Simulation summary

Calculations on the reaction SiCl2CH3* → CH3* + SiCl2* on Si-terminated Mo3Si(110) with harmonic transition-state theory on optB88-vdW//rev-vdW-DF2 (remark: the same calculation in rev-vdW-DF2 missed its lab check on barriers) yield a 200 °C forward rate constant, log10(k/s⁻¹) of 0.4, a 300 °C forward rate constant, log10(k/s⁻¹) of 2.5, a 400 °C forward rate constant, log10(k/s⁻¹) of 4.0 and a log10 of the reverse rate coefficient in s⁻¹ per surface site at 300 °C, for unit coverages of the reacting species of 4.5.